Calculated properties

We ran DFT (r2SCAN) on monoclinic LuSr<sub>2</sub>SbO<sub>6</sub> (C2/m, no. 12) and found that its electron mass (along b) is 0.39 m_e and its electron mass (across that direction) is 0.42 m_e.
When Tl6ICl5 (C2/m) is calculated with r2SCAN+rVV10, the electron mass (along [101]) is 0.31 m_e, the electron mass (along b) is 0.35 m_e and the electron mass (at 3° from [10−1]) is 0.43 m_e.